orthorhombic barium titanium tin oxide (Ba3Ti2SnO9) (Cmmm, orthorhombic), -2.4% uniaxial strain along [100] by r2SCAN -> calculated smallest direct gap 2.780 eV
tetragonal AlO4P (I-4, tetragonal), +2.4% uniaxial strain along [110] by GLLB-SC -> calculated smallest direct gap 10.22 eV